First-principles data

| Crystal | Case | Theory | Remark | one third of the trace of the static dielectric tensor at fixed strain | Static ε^S33 in the film frame, fourfold axis at ~55° to the film normal | Smallest eigenvalue of the static εr tensor at zero strain change | Middle principal static relative permittivity at fixed strain | Largest principal static dielectric constant at fixed strain |
|---|---|---|---|---|---|---|---|---|
| t-phase Hf0.5Zr0.5O2 (P42/nmc) with 3.12% Ba (cation-site basis) and 1.56% compensating O vacancies (O-site basis) | lattice-matched to the polar phase's (111) plane under 0% biaxial strain, own minimum-energy orientation, cation disorder from a single Zr16Hf15BaO63 SQS | DFT-LDA | the same calculation in r2SCAN+rVV10 missed its lab check; the tetragonal cell is distorted, and is tetragonal only on average | 32.4 | 30.9 | 26.7 | 32.6 | 37.8 |